Hg4Zn2Se3Te2S [Cm]; DFT-PBEsol; mixing energy relative to Hg₄Zn₂Se₃Te₃ and Hg₄Zn₂Se₃S₃ in the P3m1 structure 5.327 meV atom⁻¹